DFT results

Calculations on Cs2VBr4Cl2 in Fmmm with r²SCAN+U+rVV10 yield an electron effective mass m* of 2.70 m0.